Computed values

[r2SCAN on r2SCAN+rVV10 geometries] a-Al2O3 (7.2 OH/nm²), C atom (in C12H31N4W; bonded to N and 3 C; one of 2 alike) of reacted W(NtBu)2(NMe2)2 (turned into C12H31N4W (with H from the slab, on O)), coverage 0.45 per nm² (remark: one small patch, and a learned potential made the glass; the surface is metastable, as it has a lower form; other products may be lower): ground-state q_Bader(C) = 0.48 e, Bader charge of C with the core hole (hole charge included) = -0.65 e, core-hole-induced increase in the adsorbate's Bader electron count (overestimates CT) = 0.08